DFT results

a-InGaZnO₄ obtained at a quenching rate of 270 K ps⁻¹, In atom (with a share of the trapped electrons; neighbours O at 2.17, 2.25 and 2.48 Å; nearest metal Zn at 2.65 Å; 3.49 Å from the defect) at interstitial H (charge -1; as a hydroxyl; nearest metals Ga at 2.5 Å, Zn at 2.6 Å, Zn at 2.7 Å, In at 2.7 Å and Zn at 2.8 Å) / r2SCAN ΔSCF (remark: not checked against measurements; a learned potential made the glass; it may ionize in a larger cell; metals trap two of the electrons, and in HSE06 such forms are almost never as stable as charge +1; includes a lasting rearrangement of the glass; without the cell's charged background, about 0.2 eV higher per unit of positive charge) / indium 3d core-level binding energy minus its mean value in the film without defects -0.26 eV
bixbyite In2O3 (space group Ia-3), Ga on In's site next to a vacancy of In, charge -3, on the In site with 6 O at 2.18 Å and the In site with 6 O at 2.13 to 2.23 Å, atom: In with 6 O at 2.08 to 2.31 Å, 3.3 Å from the defect / PBEsol ΔSCF on r2SCAN geometries (remark: such values missed their lab check, which had only other elements) / In 3d XPS chemical shift vs. the equivalent site in the defect-free crystal -1.18 eV / In 3d core-level binding energy shift relative to the average over In sites in the perfect crystal -1.17 eV